First-principles data

Task: estimate the a learned potential, on slabs that it relaxed and DFT didn't result for Tm3NiAl3Si2 (space group P-62m) (face: (0 0 1)).
Answer: weighted surface energy ⟨γ⟩ from the Wulff construction (slabs optimised with an ML potential, not with DFT) 1.56 J/m², relative area of the predominant {hkl} family on the equilibrium crystal shape (ECS), from MLIP-optimized slabs without DFT reoptimization 50 %, equilibrium morphology flatness from MLFF-optimised slabs without DFT re-optimisation 1, elongation of the Wulff construction from slabs optimized with a machine learning interatomic potential but not with DFT 1.18, Wulff shape sphericity (MLIP-relaxed slabs, no DFT relaxation) 0.96 and area fraction of {001} facets in the Wulff shape (MLIP-relaxed slabs, no DFT relaxation) 1 %

Task: estimate the r²SCAN+rVV10 result for BaPaWN4 (barium protactinium tungsten nitride) (space group #129).
Answer: mean atomic volume 14.7 Å3/atom

Q: What does r2SCAN meta-GGA give for ZnGeO3 (zinc metagermanate) (space group #15)?
A: The density ρ is 5.53 g/cm³, the decomposition energy ΔE_d (compound minus competing phases) is 35 meV per atom and the crystal binding energy relative to isolated atoms is 4.51 eV per atom.

Task: estimate the r2SCAN meta-GGA result for Ca2NiTeO6(10-1) surface (space group #14).
Answer: surface formation energy 1.25 J/m²

Q: What does r2SCAN meta-GGA give for Pt2AgB (platinum silver boride) (space group #194)?
A: The mean atomic volume is 13.9 Å3/atom.

Q: What does HSE06 hybrid DFT give for NaNbO2 (sodium niobium oxide) (space group #194)?
A: The theoretical minimum direct band gap is 2.41 eV and the theoretical band gap with SOC is 2.26 eV.

Q: What does HSE06 hybrid DFT give for SrIr2P2 (strontium iridium phosphide) (space group #154)?
A: The theoretical energy band gap is 0.64 eV.

Task: estimate the r2SCAN meta-GGA result for Cu2ThSe3 (copper thorium selenide) (space group #63).
Answer: mean atomic volume 21.8 Å3/atom

Task: estimate the r2SCAN meta-GGA result for Ca3Sc2Sn3 intermetallic (space group #193).
Answer: mean atomic volume 28.1 Å3/atom

Task: estimate the r2SCAN meta-GGA result for Au7Al4S10 (gold aluminum sulfide) (space group #72).
Answer: theoretical energy band gap 0.00 eV

Task: estimate the r²SCAN+rVV10 result for Cs2InBr5 (space group Pnma).
Answer: magnetic moment per atom 0.00 Bohr magnetons per atom

Q: What does DFT (PBEsol) give for NaSc6N2 (sodium scandium nitride) (space group #164)?
A: The magnetic moment per atom is 0.03 Bohr magnetons per atom.